We ran r²SCAN+rVV10 on Sr20Ag17Au16 (Cm) and found that its G-modulus is 17 GPa and its modulus of elasticity in tension is 45 GPa.
We ran r²SCAN+rVV10 on Zn2AsI (I-42d) and found that its G-modulus is 19 GPa and its modulus of elasticity in tension is 50 GPa.
When trigonal AlGaCaSi (P3m1) is calculated with r²SCAN, the G-modulus is 34 GPa and the modulus of elasticity in tension is 86 GPa.
When triclinic MoSb2Te (P-1) is calculated with r²SCAN, the G-modulus is 31 GPa and the modulus of elasticity in tension is 76 GPa.
When triclinic V8TaSn2GdO28 (P-1) is calculated with r²SCAN, the G-modulus is 28 GPa and the modulus of elasticity in tension is 55 GPa.
When cubic InMg3NaTe5 (P213) is calculated with GGA-PBEsol, the G-modulus is 10 GPa and the modulus of elasticity in tension is 25 GPa.
When orthorhombic Ti4Sr3Cs2O11F2 (Fmm2) is calculated with r²SCAN, the G-modulus is 32 GPa and the modulus of elasticity in tension is 81 GPa.
When hexagonal InZr4C2 (P63/mmc) is calculated with r²SCAN, the G-modulus is 78 GPa and the modulus of elasticity in tension is 195 GPa.
We ran r²SCAN on monoclinic GaScZnO4 (P2/m) and found that its G-modulus is 67 GPa and its modulus of elasticity in tension is 178 GPa.
We ran r²SCAN+rVV10 on Cs3Ag3Sb2 (R-3m) and found that its G-modulus is 8 GPa and its modulus of elasticity in tension is 21 GPa.
When rhombohedral Cr2RbTe4 (R-3m) is calculated with r²SCAN+D4, the G-modulus is 11 GPa and the modulus of elasticity in tension is 31 GPa.
When tetragonal Cu2CsS2 (I4/mmm) is calculated with r²SCAN, the G-modulus is 23 GPa and the modulus of elasticity in tension is 59 GPa.
We ran r²SCAN on monoclinic Au5AgCu6 (C2/m) and found that its G-modulus is 33 GPa and its modulus of elasticity in tension is 93 GPa.
We ran r²SCAN+rVV10 on tetragonal Sn15Cd8TcMg8As32 (P-4) and found that its G-modulus is 24 GPa and its modulus of elasticity in tension is 64 GPa.
When orthorhombic SiBCP (Pmn21) is calculated with r²SCAN+rVV10, the G-modulus is 181 GPa and the modulus of elasticity in tension is 415 GPa.
When monoclinic Au3LaO6 (C2/c) is calculated with r²SCAN, the G-modulus is 39 GPa and the modulus of elasticity in tension is 103 GPa.
When LiCu3SiTe4 (Pnma) is calculated with r²SCAN, the G-modulus is 20.8 GPa and the modulus of elasticity in tension is 54.7 GPa.
We ran r²SCAN on rhombohedral V7Sc3C8 (R-3m) and found that its G-modulus is 119 GPa and its modulus of elasticity in tension is 303 GPa.
We ran r²SCAN+rVV10 on cubic Ta2Hg2O7 (Fd-3m) and found that its G-modulus is 83 GPa and its modulus of elasticity in tension is 217 GPa.
We ran r²SCAN on orthorhombic NaW2O9As (P212121) and found that its G-modulus is 36 GPa and its modulus of elasticity in tension is 87 GPa.
We ran r²SCAN on Zr3Co4Ge2Si2 (Immm) and found that its G-modulus is 110 GPa and its modulus of elasticity in tension is 268 GPa.
When ZrFe24Ni23 (Fmmm) is calculated with GGA-PBEsol, the G-modulus is 92 GPa and the modulus of elasticity in tension is 239 GPa.
When tetragonal Ti3GeO8 (P4122) is calculated with r²SCAN, the G-modulus is 68 GPa and the modulus of elasticity in tension is 184 GPa.
We ran r²SCAN on rhombohedral ScMg2SbO6 (R-3) and found that its G-modulus is 96 GPa and its modulus of elasticity in tension is 240 GPa.
We ran r²SCAN+rVV10 on CuInHfS4 (Imma) and found that its G-modulus is 35 GPa and its modulus of elasticity in tension is 92 GPa.
We ran r²SCAN on MgZnO2 (P4/nmm) and found that its G-modulus is 101 GPa and its modulus of elasticity in tension is 255 GPa.
We ran r²SCAN+rVV10 on monoclinic Be8Zn2PoTe9 (Cm) and found that its G-modulus is 37 GPa and its modulus of elasticity in tension is 92 GPa.
When triclinic In16MnGeAs6Se36 (P1) is calculated with r²SCAN+rVV10, the G-modulus is 11 GPa and the modulus of elasticity in tension is 30 GPa.
We ran r²SCAN on orthorhombic AuNi3La4 (Pmm2) and found that its G-modulus is 15 GPa and its modulus of elasticity in tension is 42 GPa.
We ran r²SCAN+rVV10 on tetragonal InZn2LiS4 (I-4) and found that its G-modulus is 26 GPa and its modulus of elasticity in tension is 68 GPa.
We ran r²SCAN on Hf2IrZn (Fm-3m) and found that its G-modulus is 37 GPa and its modulus of elasticity in tension is 102 GPa.
When rhombohedral Sn2SrLi2Te4 (R-3m) is calculated with r²SCAN, the G-modulus is 21 GPa and the modulus of elasticity in tension is 52 GPa.